Task: estimate the LAK result for monoclinic AlSb₃S₂Se₄ in Cm, monoclinic (remark: doubtful: it includes the strain energy of another functional's geometry).
Answer: ΔE_f -0.4 eV/atom